Computed values

With DFT (r2SCAN), we obtain for tetragonal AgZn₂GaS₄ in I-42m a gravimetric heat capacity at constant volume (298 K) of 0.414 J/(g K).